DFT results

near-interface O vacancy with 2 N substituted for 2 O beside it, for amorphous Al2O3 on amorphous InGaZnO4, 1.5 Å into the a-InGaZnO4 from interface 1 by HISS (remark: one site in one model; the glass itself may hold the carrier; the same calculation in HSE06 missed its lab check) → transition level above valence band of amorphous InGaZnO4 (+2/0) 2.76 eV
W_Ga near the a-SiO2/a-InGaZnO4 interface (model 2), 2.5 Å into the a-InGaZnO4 from interface 1 by HSE (remark: one site in one model; one charge is only metastable; the glass itself may hold the carrier; includes a wider rearrangement of the stack; this method missed its lab check) → transition level above valence band of amorphous InGaZnO4 (+3/+2) 2.96 eV